According to HSE06 hybrid DFT, divanadium carbide in R-3m, no. 166 (remark: doubtful: the cell is unstable against strain in DFT) has an elastic constant C11 of 321.2 GPa, an elastic constant C12 of 158.3 GPa, an elastic constant C13 of 168.2 GPa, an elastic constant C33 of 362.2 GPa and an elastic constant C44 of -310.4 GPa.

At the r2SCAN meta-GGA level, Zn4SSe2Te in I-42m, no. 121 shows a static permittivity of 9.7.

At the AM05 level, Ag2Cu3In in P-62m, no. 189 shows a volume of 14.9 Å³ per atom.

At the DFT (PBEsol) level, Cd5SSe2Te2 in R3m, no. 160 shows an energy of formation of -0.38 eV per atom.

At the MACE-MPA-0 (machine-learned potential) level, La3LuO6 in P3m1, no. 156 shows a volume of 15.6 Å³ per atom.

At the rev-vdW-DF2 level, lead tetrafluoride in I4/mmm, no. 139 (+1% biaxial strain in the (001) plane) (remark: without LO-TO splitting) shows a top optical phonon of 569 cm⁻¹.

According to DFT (PBEsol), NaLiSn2F6 in R3, no. 146 has an elastic constant C13 of 6.42 GPa, an elastic constant C33 of 20.04 GPa, an elastic constant C44 of 6.65 GPa, a Poisson's ratio (Hill average) of 0.325, a longitudinal speed of sound in a polycrystal of 2.550 km/s and a transverse speed of sound in a polycrystal of 1.298 km/s.

At the PET-OMat-S (machine-learned potential) level, RbCd4P2As in P4/mmm, no. 123 shows a bulk modulus of 25 GPa.

At the HSE06 hybrid DFT level, Ti5Sn in Cmmm, no. 65 shows a density of states within about 0.2 eV of the Fermi level of 0.673 states/eV per atom.

According to DFT (PBEsol), AgTaCl6 in R-3 (at 1 GPa) has a lowest optical phonon at the zone centre (negative if imaginary) of 51.19 cm⁻¹.

According to r2SCAN meta-GGA, Y2Fe4SnSi3 in Amm2, no. 38 has a lowest optical phonon at the zone centre (negative if imaginary) of 107.5 cm⁻¹.

According to TASK, LiZrRuSb in F-43m, no. 216 has a hole mass (harmonic mean over directions) of 0.617 m_e.